First-principles data

With harmonic transition-state theory on rev-vdW-DF2, we obtain for the reaction CH3CH2I* → CH2CH2I* + H* on Mo(110) precovered with 5.3 Br per nm² (1.12 nm² cell) (remark: this method missed its lab check on clean surfaces' barriers; the layer rearranges into a higher form than its reference, and a lower one may exist; any barrier to entering the layer is left out; the saddle is mainly another motion than the bond's breaking; further bonds break past the saddle) a log10 of the reaction probability per collision from the gas (300 °C, if the layer doesn't block it) of 0.0.
Calculations on H loss from adsorbed CH$_{3}$OH to give CH$_{3}$O* and H* on Ir(211) after preadsorption of 1.6 C5H5 per nm² (slab cell with a surface area of 1.82 nm²) with harmonic transition-state theory on RPBE//rev-vdW-DF2 (remark: any barrier to entering the layer is left out) yield a log10 of the reaction probability per collision from the gas (300 °C, if the layer doesn't block it) of -6.3.
Calculations on the reaction Ru(hfac)2(CO)2* → Ru(hfac)2(CO)* + CO* on Ru(0001) precovered with 5.0 O per nm² (1.59 nm² cell, hfac: hexafluoroacetylacetonate) with harmonic transition-state theory on r²SCAN+rVV10//rev-vdW-DF2 (remark: the same calculation in rev-vdW-DF2 missed its lab check on clean surfaces' barriers; any barrier to entering the layer is left out; may be too fast, as any rise to the separated fragments isn't counted) yield a log10 of the reaction probability per collision from the gas (300 °C, if the layer doesn't block it) of 0.0.